First-principles data

[r²SCAN+rVV10] BaSnS₂ (space group #11): formation energy = -1.43 eV per atom